First-principles data

HSE06 predicts that (O2)_i in a-In2O3 (site bordering a void, geometry at charge 0: spin-triplet O2, both O atoms without metal bonds) (remark: a learned potential made the glass; not checked against measurements, and a related check on crystals missed; one site in one model; includes a lasting rearrangement of the glass) has an effective electron–electron correlation energy U of -0.51 eV.